DFT results

According to r2SCAN meta-GGA, rhombohedral Bi₂SrLi₄ (R-3m, rhombohedral) has a hole effective mass (harmonic mean over directions) of 0.229 m0.
According to DFT-LDA, Na2MgH4 (I4/mmm) (remark: doubtful) has a hole effective mass (harmonic mean over directions) of 0.929 m0.
At the SCAN+rVV10 level, orthorhombic Ag₂SiSTe₂ (Cmc2₁, orthorhombic) shows a hole effective mass (harmonic mean over directions) of 0.672 m0.
At the r2SCAN meta-GGA level, monoclinic HfCu₂Ba₂Se₃S₂ (C2/m, monoclinic) shows a hole effective mass (harmonic mean over directions) of 0.548 m0, a Γ-point frequency of the computational cell's topmost phonon branch of 283.9 1/cm and a ΔE_mix vs. C2/m Ba₂Cu₂HfS₅ and C2/m Ba₂Cu₂HfSe₅ of 6.277 meV per atom.
At the MGGAC level, trigonal GaAl₂Ag₃S₆ (P31m, trigonal) shows a hole effective mass (harmonic mean over directions) of 0.749 m0.
According to r2SCAN meta-GGA, rhombohedral HgMg₂O₃ (R-3m, rhombohedral) has a hole effective mass (harmonic mean over directions) of 1.149 m0.
According to HSE06 hybrid DFT, rhombohedral HfHgF₆ (R-3, rhombohedral) (remark: doubtful) has a hole effective mass (harmonic mean over directions) of 0.893 m0.
According to DFT (PBEsol), orthorhombic HfSiGe₂O₈ (Cmmm, orthorhombic) has a hole effective mass (harmonic mean over directions) of 1.729 m0, an arithmetic mean of the Voigt and Reuss shear moduli of 131.5 GPa, a VRH Young's modulus of 332.1 GPa, a Voigt-Reuss-Hill Poisson ratio ν_VRH of 0.263 and a vL (polycrystal) of 7.755 km s⁻¹.
At the DFT (PBEsol) level, orthorhombic ordered Sc₀.₅In₀.₅N (Pmma, orthorhombic) shows a hole effective mass (harmonic mean over directions) of 0.734 m0, an arithmetic mean of the Voigt and Reuss shear moduli of 58.90 GPa, a VRH Young's modulus of 157.1 GPa, a Voigt-Reuss-Hill Poisson ratio ν_VRH of 0.334 and a vL (polycrystal) of 6.477 km s⁻¹.
At the AM05 level, tetragonal ZnBa₂Te₂F₂ (P-4m2, tetragonal) shows a hole effective mass (harmonic mean over directions) of 0.644 m0.
At the DFT (PBEsol) level, Mg2SnGeAs4 (I-4) shows a hole effective mass (harmonic mean over directions) of 0.134 m0, an arithmetic mean of the Voigt and Reuss shear moduli of 23.04 GPa, a VRH Young's modulus of 60.47 GPa, a single-crystal elastic constant C11 of 76.36 GPa, a single-crystal elastic constant C12 of 42.31 GPa and a single-crystal elastic constant C13 of 44.68 GPa.
At the r²SCAN+D4 level, tetragonal ZnK₂MgH₂F₄ (I4/mmm, tetragonal) shows a hole effective mass (harmonic mean over directions) of 2.954 m0 and a Γ-point frequency of the computational cell's topmost phonon branch of 1763 1/cm.